Computed values

HSE06 gives a chlorine substitutional on phosphorus in GaP (spin state with total moment 1 μB for defect charge +1 and 0 μB for defect charge 0) (remark: one charge is never the lowest (negative U); such energies were too low in their lab check) an Eem^vert (e⁻ capture, initial q = +1) of 0.24 eV, a vertical defect-to-conduction-band transition energy, initial charge 0 of 2.18 eV, a vertical emission energy for radiative capture of a hole by the defect in charge state 0 of 0.08 eV and a vertical optical ionization energy, hole to the valence band, initial charge state +1 of 2.02 eV.
HISS gives the complex formed by a substitutional arsenic dopant and a substitutional arsenic dopant in Si (spin state with total moment 0 μB for defect charge +2 and 1 μB for defect charge +1) (remark: the pair isn't bound at some charges; such values missed their lab check) an Eem^vert (e⁻ capture, initial q = +2) of 0.44 eV, a vertical defect-to-conduction-band transition energy, initial charge +1 of 0.96 eV, a vertical emission energy for radiative capture of a hole by the defect in charge state +1 of 0.46 eV and a vertical optical ionization energy, hole to the valence band, initial charge state +2 of 0.97 eV.